Relaxed structures from a DFT study of Ni on Ga's site at the Ga core of the 90° Shockley partial in GaAs (F-43m)

They can include metastable forms and reference structures, such as a clean host or a free molecule. Learned potentials proposed many of the starting structures, and made any amorphous part.

The defect in the dipole's cell (As288Ga287Ni, charge +2, net moment 1 μB), relaxed in r2SCAN:
576
Lattice="19.6274 -19.6999 0.0151 21.968 19.6999 -0.0305 0 0 16.0337" pbc="T T T"
Ga 22.733 -15.976 0.013
As 15.681 -13.536 0.015
As 22.623 -13.524 0.01
Ga 18 -12.71 0.016
As 10.983 -10.263 0.028
As 17.969 -10.251 0.012
As 24.877 -10.215 0.001
Ga 20.286 -9.429 0.009
As 20.324 -6.972 0.007
As 27.202 -6.97 0.003
Ga 15.705 -6.152 0.001
Ga 29.509 -6.189 0.022
Ga 8.678 -6.052 0.025
Ga 22.639 -6.143 0.004
As 36.242 -3.795 -0.01
As 22.759 -3.684 0
As 29.567 -3.733 0.015
As 8.7 -3.545 0.031
Ga 3.86 -2.86 0.019
Ga 25.079 -2.854 -0.006
As 3.574 -0.395 0.038
Ga 1.179 0.43 -0.001
As 35.45 2.823 0.006
As 21.112 2.872 -0.008
As 7.565 3.063 0.014
Ga 16.535 3.676 -0.009
Ga 23.452 3.715 -0.007
Ga 37.761 3.708 -0.009
As 16.655 6.127 0.002
As 30.596 6.101 0.034
As 23.574 6.172 -0.001
Ga 32.936 6.947 0.005
Ga 18.963 6.96 -0.003
Ga 25.91 6.99 0.004
As 12.132 9.419 -0.004
As 19.01 9.415 0.004
As 25.965 9.459 0.002
Ga 14.431 10.207 0.029
Ga 21.313 10.256 -0.004
Ga 28.298 10.29 0.015
As 21.295 12.717 -0.007
As 28.311 12.775 0.001
Ga 16.697 13.463 -0.007
Ga 23.602 13.548 -0.009
As 23.515 16.009 -0.019
Ga 18.866 16.796 -0.018
Ga 7.68 0.676 0.104
Ga 30.579 3.616 0.088
As 14.411 12.646 0.071
Ga 31.881 -3.012 0.219
As 32.438 -0.623 0.73
As 34.736 -0.618 1.743
Ga 11.012 0.643 1.845
As 12.293 -3.65 1.944
As 28.782 -0.469 1.95
Ga 24.301 0.432 1.931
As 16.993 -16.818 2.011
Ga 19.294 -15.981 2.016
As 19.172 -13.531 2.015
As 26.024 -13.437 2.013
Ga 14.471 -12.753 2.021
Ga 21.472 -12.704 2.015
As 14.468 -10.272 2.017
As 21.438 -10.251 2.011
As 28.303 -10.229 1.996
Ga 30.617 -9.493 2.008
Ga 9.817 -9.406 2.034
Ga 16.801 -9.44 2.018
Ga 23.736 -9.417 2.01
As 30.611 -7.069 2.011
As 16.842 -6.97 2.019
As 23.767 -6.968 2.007
As 9.842 -6.91 2.03
Ga 19.177 -6.152 2.012
Ga 26.072 -6.159 2.004
Ga 12.198 -6.12 1.981
As 19.297 -3.692 2.012
As 26.163 -3.705 2
As 5.084 -3.65 2.026
Ga 35.117 -3.037 2.01
Ga 14.682 -2.855 1.995
Ga 21.634 -2.856 1.999
Ga 28.47 -2.926 2.015
Ga 7.422 -2.794 2.038
As 14.997 -0.407 1.963
As 21.937 -0.407 1.978
Ga 17.354 0.409 1.978
Ga 39.306 0.432 1.96
As 4.226 2.892 2.017
As 17.655 2.855 1.992
As 24.614 2.877 1.986
As 10.852 3.036 1.983
Ga 34.156 3.567 2.012
Ga 19.978 3.693 1.991
Ga 26.993 3.671 1.997
Ga 6.437 3.846 2.035
Ga 13.184 3.759 1.992
As 20.103 6.148 2
As 27.077 6.141 2.002
As 34.1 6.067 2
As 13.239 6.193 1.999
Ga 29.428 6.939 2.043
Ga 8.689 7.047 1.965
Ga 15.548 6.962 2.008
Ga 22.419 6.988 2
As 15.572 9.402 2.026
As 22.472 9.447 2.001
As 29.462 9.429 2.019
Ga 17.865 10.23 2.008
Ga 24.792 10.277 2.001
As 17.84 12.681 2.007
As 24.786 12.743 1.996
Ga 20.127 13.521 1.997
Ga 27.109 13.58 2.002
As 20.028 15.977 1.984
Ga 22.311 16.817 1.979
As 22.011 19.278 1.96
Ga 32.899 -6.298 2.118
Ga 4.687 0.459 2.069
As 31.704 2.772 2.14
As 32.863 -3.868 2.243
As 7.15 -0.316 2.228
Ga 31.031 0.398 2.454
As 11.712 -0.431 3.871
As 38.109 -0.429 3.909
Ga 27.63 0.408 3.904
Ga 35.715 0.413 3.878
As 20.435 -16.823 4.023
Ga 22.712 -15.978 4.041
As 15.678 -13.547 4.021
As 22.61 -13.531 4.024
Ga 17.999 -12.719 4.019
Ga 24.886 -12.678 4.036
As 10.982 -10.273 4.033
As 17.972 -10.26 4.018
As 24.857 -10.243 4.02
Ga 27.154 -9.454 4.006
Ga 13.31 -9.418 4.022
Ga 20.288 -9.435 4.016
As 20.326 -6.978 4.012
As 27.159 -7.025 4.009
As 13.34 -6.934 4.015
Ga 29.471 -6.323 4.014
Ga 15.688 -6.125 4.024
Ga 22.638 -6.144 4.01
Ga 8.673 -6.037 4.038
As 29.464 -3.91 4.003
As 36.254 -3.767 4.032
As 15.788 -3.655 4.037
As 22.752 -3.689 4.003
As 8.688 -3.523 4.047
Ga 3.818 -2.879 4.017
Ga 18.157 -2.855 4.016
Ga 25.067 -2.867 3.999
Ga 11.152 -2.848 3.962
As 3.479 -0.42 4.006
As 18.422 -0.404 4.026
As 25.323 -0.414 3.973
Ga 1.148 0.428 3.984
Ga 14.028 0.427 4.035
Ga 20.799 0.424 3.995
As 28.134 2.83 4.025
As 14.258 2.878 3.986
As 21.112 2.87 3.993
As 35.423 2.854 3.997
As 7.536 3.043 4.029
Ga 16.566 3.69 4.004
Ga 23.455 3.702 3.99
Ga 37.761 3.696 3.981
Ga 9.789 3.9 4.029
As 16.665 6.14 4.013
As 23.576 6.163 3.999
As 9.823 6.304 3.978
Ga 32.936 6.933 4.013
Ga 12.134 7.023 4.007
Ga 18.969 6.963 4.006
Ga 25.911 6.983 4.002
As 12.133 9.449 4.01
As 19.01 9.414 4.007
As 25.963 9.453 4.003
Ga 14.443 10.197 4.039
Ga 21.31 10.252 4.005
Ga 28.296 10.288 4.014
As 21.285 12.708 4
As 28.308 12.774 4.006
Ga 16.7 13.482 4.019
Ga 23.588 13.533 3.996
As 23.485 15.99 3.985
Ga 18.871 16.817 3.98
Ga 30.561 3.608 4.135
As 30.589 6.094 4.076
As 14.432 12.626 4.08
Ga 31.675 -3.038 4.246
Ga 8.082 0.679 4.367
As 31.152 -0.635 4.774
Ga 10.278 0.647 5.476
As 28.845 -0.616 5.761
As 34.795 -0.481 5.927
Ga 39.275 0.418 5.93
As 10.925 2.969 5.946
As 16.963 -16.83 6.021
Ga 19.27 -15.996 6.028
As 19.16 -13.542 6.027
As 26.028 -13.475 6.044
Ga 14.509 -12.714 6.029
Ga 21.461 -12.713 6.031
As 21.43 -10.26 6.023
As 14.488 -10.247 6.023
As 28.3 -10.22 6.017
Ga 30.612 -9.472 6.032
Ga 9.814 -9.414 6.036
Ga 16.816 -9.429 6.021
Ga 23.726 -9.424 6.024
As 16.856 -6.967 6.016
As 23.755 -6.978 6.017
As 30.611 -7.044 6.04
As 9.829 -6.922 6.039
Ga 26.06 -6.188 6.015
Ga 12.176 -6.086 6.029
Ga 19.187 -6.148 6.015
As 5.006 -3.709 6.023
As 19.308 -3.691 6.01
As 26.127 -3.744 6.011
As 12.231 -3.598 6.04
Ga 28.428 -3.02 5.987
Ga 21.641 -2.855 6.008
Ga 35.095 -2.944 6.02
Ga 7.304 -2.826 6.031
As 21.923 -0.405 6.002
Ga 24.26 0.443 5.99
As 4.213 2.885 6.028
As 17.669 2.86 6.011
As 24.589 2.885 6.005
Ga 13.216 3.745 6.002
Ga 19.99 3.689 6.003
Ga 26.954 3.696 6.001
Ga 34.237 3.683 6.041
As 20.107 6.146 6.009
As 34.154 6.145 6.015
As 13.25 6.183 6
As 27.062 6.156 6.015
Ga 15.552 6.969 6.023
Ga 22.421 6.975 6.005
Ga 8.682 7.055 5.997
As 15.577 9.408 6.041
As 22.465 9.433 6.008
As 29.451 9.439 6.027
Ga 17.873 10.225 6.013
Ga 24.781 10.251 6.008
As 17.85 12.67 6.012
As 24.755 12.711 6.002
Ga 20.13 13.53 6.003
Ga 27.07 13.534 6.003
As 20.026 15.988 5.99
Ga 22.31 16.825 5.99
As 22.011 19.286 5.965
Ga 32.908 -6.285 6.094
Ga 14.635 -2.795 6.053
As 6.732 -0.413 6.088
Ga 4.463 0.426 6.06
Ga 17.285 0.418 6.06
Ga 6.457 3.79 6.053
Ga 29.41 6.962 6.052
As 32.879 -3.852 6.174
As 14.887 -0.339 6.182
As 31.906 2.822 6.154
Ga 32.561 0.442 6.459
As 10.139 -0.408 7.687
Ga 10.818 -2.794 7.936
As 25.482 -0.411 7.928
Ga 27.882 0.422 7.894
Ga 35.95 0.387 7.886
As 20.429 -16.825 8.037
Ga 22.709 -15.984 8.04
As 15.682 -13.542 8.034
As 22.618 -13.529 8.035
Ga 18 -12.715 8.033
Ga 24.894 -12.66 8.036
As 10.98 -10.265 8.044
As 17.972 -10.257 8.026
As 24.875 -10.219 8.028
Ga 13.312 -9.426 8.029
Ga 20.287 -9.43 8.026
Ga 27.175 -9.409 8.021
As 20.328 -6.972 8.02
As 27.202 -6.967 8.024
As 13.353 -6.947 8.016
Ga 29.511 -6.191 8.038
Ga 8.596 -6.137 8.041
Ga 15.701 -6.144 8.021
Ga 22.641 -6.138 8.02
As 36.246 -3.792 8.008
As 8.511 -3.676 8.04
As 15.817 -3.684 8.016
As 22.762 -3.68 8.012
As 29.569 -3.734 8.03
Ga 3.819 -2.87 8.038
Ga 18.176 -2.868 8.017
Ga 25.081 -2.853 8.009
As 18.468 -0.42 8.025
As 38.255 -0.436 7.973
Ga 1.125 0.42 8.049
Ga 20.804 0.425 8.004
As 35.448 2.82 8.025
As 7.619 2.882 7.998
As 21.109 2.871 8.015
As 28.169 2.86 7.982
As 14.336 2.994 8.018
Ga 16.62 3.75 8.018
Ga 23.447 3.708 8.012
Ga 37.76 3.702 8.011
Ga 9.844 3.815 7.952
As 30.594 6.1 8.05
As 9.827 6.239 7.977
As 16.699 6.184 8.025
As 23.565 6.162 8.016
Ga 32.935 6.945 8.02
Ga 12.129 7.003 8
Ga 18.994 6.992 8.016
Ga 25.899 6.971 8.021
As 12.134 9.428 8.008
As 19.022 9.438 8.022
As 25.942 9.432 8.018
Ga 14.434 10.215 8.046
Ga 28.269 10.248 8.032
Ga 21.32 10.264 8.013
As 21.288 12.719 8.01
As 28.249 12.714 8.015
Ga 16.701 13.467 8.011
Ga 23.591 13.54 8.008
As 23.486 15.997 8
Ga 18.871 16.799 8.001
As 3.474 -0.415 8.11
Ga 7.866 0.397 8.073
Ga 30.578 3.615 8.102
As 14.414 12.652 8.088
Ga 31.884 -3.013 8.235
Ga 13.811 0.618 8.271
As 32.442 -0.623 8.745
Ga 11.561 0.643 9.326
As 34.739 -0.618 9.761
As 12.222 -3.543 9.911
Ga 24.312 0.433 9.943
As 10.952 2.975 9.922
As 16.987 -16.821 10.037
Ga 19.286 -15.983 10.04
As 19.169 -13.533 10.036
As 26.045 -13.5 10.018
Ga 14.47 -12.758 10.037
Ga 21.468 -12.704 10.033
As 14.47 -10.278 10.03
As 21.438 -10.251 10.029
As 28.304 -10.237 10.016
Ga 30.615 -9.494 10.023
Ga 16.804 -9.447 10.03
Ga 23.734 -9.411 10.028
As 30.611 -7.069 10.029
As 16.85 -6.982 10.025
As 23.767 -6.962 10.024
As 9.835 -6.914 10.035
Ga 19.182 -6.157 10.024
Ga 26.072 -6.155 10.023
Ga 12.174 -6.046 9.985
As 5.04 -3.675 10.045
As 19.311 -3.698 10.019
As 26.164 -3.701 10.016
Ga 35.119 -3.037 10.029
Ga 21.643 -2.854 10.013
Ga 28.472 -2.926 10.03
Ga 14.663 -2.815 9.998
As 28.781 -0.469 9.963
As 21.957 -0.406 9.987
Ga 39.3 0.429 10.002
As 4.244 2.881 10.022
As 17.676 2.864 10.028
As 24.615 2.878 10.005
Ga 34.154 3.566 10.029
Ga 19.989 3.697 10.024
Ga 26.994 3.671 10.016
Ga 6.495 3.758 9.97
Ga 13.197 3.846 9.985
As 27.076 6.139 10.02
As 34.098 6.066 10.017
As 20.11 6.152 10.022
As 13.263 6.258 10.02
Ga 8.694 7.036 9.978
Ga 15.57 6.996 10.027
Ga 22.422 6.986 10.022
As 15.584 9.428 10.045
As 22.468 9.444 10.021
As 29.46 9.424 10.036
Ga 17.876 10.246 10.027
Ga 24.785 10.267 10.021
As 17.845 12.693 10.028
As 24.768 12.73 10.016
Ga 20.131 13.526 10.019
Ga 27.086 13.558 10.021
As 20.029 15.98 10.008
Ga 22.312 16.817 10.009
As 22.001 19.276 10.024
Ga 9.817 -9.407 10.05
Ga 32.899 -6.297 10.136
Ga 7.357 -2.814 10.081
As 15.089 -0.393 10.086
Ga 4.67 0.442 10.098
Ga 17.411 0.413 10.059
Ga 29.428 6.936 10.061
As 7.07 -0.351 10.234
As 31.702 2.772 10.157
As 32.864 -3.867 10.261
Ga 31.03 0.398 10.468
As 11.402 -0.26 11.695
As 38.096 -0.431 11.94
Ga 27.634 0.409 11.92
Ga 35.706 0.414 11.901
As 20.45 -16.82 12.042
Ga 22.731 -15.978 12.032
As 15.676 -13.548 12.038
As 22.617 -13.531 12.036
Ga 17.996 -12.719 12.036
Ga 24.898 -12.689 12.018
As 10.981 -10.271 12.049
As 17.971 -10.261 12.034
As 24.862 -10.25 12.026
Ga 27.158 -9.456 12.022
Ga 13.307 -9.411 12.022
Ga 20.287 -9.436 12.031
As 20.327 -6.979 12.028
As 27.159 -7.027 12.026
As 13.339 -6.924 11.995
Ga 29.471 -6.324 12.032
Ga 8.675 -6.051 12.045
Ga 15.696 -6.141 12.023
Ga 22.638 -6.142 12.026
As 29.463 -3.911 12.02
As 15.803 -3.681 12.008
As 22.755 -3.688 12.019
As 8.696 -3.549 12.043
Ga 18.173 -2.868 12.02
Ga 25.07 -2.864 12.017
Ga 11.114 -2.727 11.957
As 18.519 -0.423 12.049
As 25.329 -0.412 11.99
Ga 1.175 0.431 12.039
Ga 13.839 0.441 12.031
Ga 20.863 0.424 12.021
As 28.136 2.831 12.043
As 14.22 2.886 11.989
As 21.125 2.874 12.022
As 35.419 2.854 12.017
As 7.623 3.011 11.993
Ga 16.536 3.683 12.019
Ga 23.464 3.706 12.015
Ga 37.757 3.695 12.001
Ga 9.883 3.848 11.959
As 16.66 6.137 12.031
As 23.58 6.166 12.021
As 9.848 6.267 11.974
Ga 32.936 6.935 12.031
Ga 12.136 7.041 12.023
Ga 18.965 6.962 12.024
Ga 25.914 6.985 12.022
As 19.01 9.414 12.027
As 12.132 9.462 12.031
As 25.965 9.455 12.022
Ga 21.311 10.253 12.026
Ga 28.297 10.287 12.031
As 21.289 12.711 12.023
As 28.309 12.772 12.02
Ga 16.7 13.483 12.04
Ga 23.594 13.537 12.021
As 23.497 15.995 12.015
Ga 18.869 16.817 12.004
As 36.253 -3.767 12.053
Ga 3.835 -2.879 12.051
As 3.524 -0.418 12.068
As 30.589 6.095 12.095
Ga 14.445 10.202 12.059
As 14.432 12.629 12.1
Ga 8.335 0.669 12.163
Ga 30.561 3.609 12.153
Ga 31.674 -3.039 12.264
As 31.15 -0.635 12.79
Ni 10.371 0.539 13.599
As 28.844 -0.617 13.779
As 34.784 -0.482 13.946
As 10.838 2.829 13.929
As 16.971 -16.825 14.038
Ga 19.28 -15.991 14.041
As 19.161 -13.538 14.044
As 26.045 -13.459 14.03
Ga 14.507 -12.71 14.041
Ga 21.463 -12.711 14.04
As 21.43 -10.258 14.039
As 14.486 -10.243 14.028
As 28.309 -10.232 14.027
Ga 16.816 -9.431 14.036
Ga 23.727 -9.427 14.03
As 16.856 -6.972 14.027
As 23.754 -6.98 14.031
As 9.846 -6.911 14.049
Ga 19.187 -6.154 14.031
Ga 26.059 -6.188 14.031
Ga 12.193 -6.091 14.011
As 5.08 -3.666 14.05
As 19.312 -3.699 14.023
As 26.125 -3.744 14.029
As 12.265 -3.609 13.978
Ga 28.427 -3.02 14.005
Ga 14.661 -2.855 14.018
Ga 21.646 -2.858 14.026
Ga 35.09 -2.945 14.038
As 14.964 -0.406 14.028
As 21.955 -0.411 14.032
Ga 17.344 0.414 14.025
Ga 24.281 0.444 14.016
Ga 39.271 0.423 13.952
Ga 4.646 0.464 14.044
As 4.253 2.9 14.023
As 17.65 2.857 14.022
As 24.599 2.887 14.026
Ga 13.108 3.704 13.986
Ga 19.98 3.692 14.023
Ga 26.961 3.7 14.021
Ga 6.488 3.813 13.989
As 20.105 6.147 14.027
As 34.153 6.147 14.033
As 13.222 6.153 14.015
As 27.068 6.162 14.033
Ga 15.528 6.944 14.035
Ga 8.709 7.038 13.988
Ga 22.423 6.982 14.025
As 22.474 9.442 14.027
As 29.458 9.449 14.044
Ga 17.864 10.214 14.032
Ga 24.794 10.269 14.028
As 17.848 12.662 14.031
As 24.784 12.735 14.023
Ga 20.128 13.526 14.023
Ga 27.108 13.565 14.026
As 20.03 15.986 14.011
Ga 22.315 16.824 14.013
As 22.009 19.285 13.99
Ga 30.614 -9.469 14.053
Ga 9.82 -9.407 14.057
As 30.609 -7.042 14.06
Ga 32.907 -6.285 14.113
Ga 7.424 -2.84 14.063
As 7.087 -0.366 14.064
Ga 34.234 3.685 14.059
Ga 29.414 6.969 14.071
As 15.567 9.389 14.059
As 32.875 -3.852 14.193
As 31.905 2.823 14.172
Ga 32.554 0.442 14.478
As 11.309 -0.275 15.691
Ga 27.886 0.422 15.916
Ga 35.941 0.39 15.899
Ga 9.87 3.811 15.922
As 20.451 -16.819 16.043
Ga 24.896 -12.654 16.032
Ga 13.317 -9.43 16.038
Ga 27.179 -9.413 16.029
As 13.358 -6.957 16.014
As 15.82 -3.692 16.022
Ga 18.178 -2.876 16.027
Ga 11.117 -2.746 15.991
As 18.473 -0.427 16.019
As 25.487 -0.413 15.956
As 38.242 -0.439 15.983
Ga 13.813 0.447 15.997
Ga 20.81 0.424 16.016
As 14.204 2.882 16.004
As 28.173 2.859 16.001
As 9.826 6.237 15.997
Ga 12.129 6.993 16.016
